Task: estimate the r2SCAN+rVV10 result for wurtzite Al0.67Sc0.33N with La on 8.33% of the cation sites ((0001) film at +3% biaxial strain, one quasi-random Al28Sc16La4N48 cell, lowest unconstrained path found for polarization reversal in 48 formula units) (remark: not checked against measurements).
Answer: switching barrier Eb 40.0 meV per formula unit